Computed values

HfAu2Al (P63/mmc), (10-10) surface, 7.6 Å film
functional: WC
remark: doubtful
density of states within about 0.2 eV of the Fermi level: 0.550 states/eV per atom

La₂Au₂Al (P4/mbm, tetragonal)
functional: r2SCAN+D3(BJ)+SOC
density of states within about 0.2 eV of the Fermi level: 0.629 states/eV per atom